First-principles data

Crystal & Symmetry & System & Method & Remark & Result \\
\hline
Nb5Zn & P-62m & on the lattice of Zr5Zn & DFT-PBEsol & - & mean density of states in a window of roughly ±0.2 eV centred on E_F 1.456 states/eV per atom; unscreened plasma energy averaged over polarisation directions 3.446 eV; in-plane Drude plasma frequency 3.615 eV; intraband plasma energy for polarisation parallel to the c axis 3.079 eV; ρ × λ (directional average) 10.94 10⁻¹⁶ Ω m²; resistivity–mean free path product in the basal plane 10.29 10⁻¹⁶ Ω m² \\
Ga2CS & P-4m2 & - & DFT-PBEsol & doubtful: the gap is so narrow that the bands may be inverted & harmonic average of the effective mass of holes over crystal directions 0.315 m_e \\
Ti2SnN & R3m & - & HSE12s & - & calculated energy gap 0.00 eV \\
TiMo3 & P4/mmm & - & DFT-HSE06 & - & calculated energy gap 0.00 eV \\
HfSnSi2O8 & I-4m2 & - & PET-OMat-S (machine-learned potential) & without LO-TO splitting & highest Γ-point phonon frequency 973 1/cm \\
BaCaMg2 & P4/mmm & - & DFT-HSE06 & - & bulk modulus K 19 GPa \\
CoAuCu & P3m1 & - & WC & - & mean density of states in a window of roughly ±0.2 eV centred on E_F 0.966 states/eV per atom; average Fermi velocity 3.370 10⁵ m/s; spin polarization ratio near the Fermi energy -68.86 %; largest local spin magnetic moment μ_spin 1.688 μ_B \\
SrLaCuIn & F-43m & on the lattice of SrLaAuIn & HSE12s & - & calculated energy gap 0.00 eV \\
LaAuPb & P6_3mc & - & DFT-HSE06 & - & calculated energy gap 0.00 eV \\
SiP & C2/m & +1.5% uniaxial strain along [010] & r2SCAN+D3(BJ) & - & longest P bond length in the first coordination shell 2.288 Å; mean lateral strain ε_lat -0.466 % \\
Ni3InSn2 & P6/mmm & - & DFT-PBEsol & - & lowest zone-centre optic mode frequency (negative when imaginary) 83.05 1/cm; phonon-limited basal-plane resistivity at 300 K 18.85 μΩ cm; phonon-limited resistivity along the c axis at 300 K 3.899 μΩ cm; e-ph coupling constant 0.144; mean free path of electrons at 300 K 19.62 nm \\
CaPtAl3 & I4mm & - & sX-LDA & - & volume 19.0 Å3/atom \\
Zr8CuRuRh2 & I4/mmm & - & PET-OMAD-S (machine-learned potential) & - & bulk modulus K 127 GPa \\
BaMg2PtSi & I4mm & - & DFT-PBEsol & - & lowest zone-centre optic mode frequency (negative when imaginary) 82.76 1/cm; phonon-limited basal-plane resistivity at 300 K 38.49 μΩ cm; phonon-limited resistivity along the c axis at 300 K 12.55 μΩ cm; e-ph coupling constant 0.284; mean free path of electrons at 300 K 9.627 nm \\
KScSTe & R3m & - & DFT-PBEsol & - & highest phonon frequency at q = 0 for the cell used in the calculation 288.2 1/cm \\
MgVAsO2F8 & Cm & on the lattice of MgNbVO2F8 & HSE06+D3(BJ) & - & lowest zone-centre optic mode frequency (negative when imaginary) 60.17 1/cm \\
Ag7Cu & Fm-3m & - & DFT-PBEsol & - & volume 16.1 Å3/atom \\
Ni3Pb & P6_3/mmc & - & MACE-MPA-0 (machine-learned potential) & - & volume 13.9 Å3/atom \\
In5GaSe3S3 & P3m1 & - & rVV10 & - & volume 28.1 Å3/atom \\
CdAlB4 & P6/mmm & - & DFT-PBEsol & - & mean density of states in a window of roughly ±0.2 eV centred on E_F 0.155 states/eV per atom \\
In3Ga2AlSb6 & Pmm2 & - & DFT-r2SCAN & - & electron effective mass m* 0.03 m_e \\
RbAgH2Cl4 & I222 & - & MACE-MPA-0 (machine-learned potential) & - & volume 26.0 Å3/atom \\
Na2SnGeCl6 & R3 & - & rSCAN & - & volume 30.0 Å3/atom \\
MgZnHg2S4 & Cm & - & SevenNet-l3i5 (machine-learned potential) & - & G_Hill 16.42 GPa; VRH Young's modulus 44.56 GPa; VRH Poisson's ratio 0.357; longitudinal wave velocity of the polycrystalline aggregate 3.732 km s⁻¹; transverse wave speed c_T in a polycrystalline solid 1.760 km s⁻¹; elastic-constant Debye temperature T_D 203.7 K \\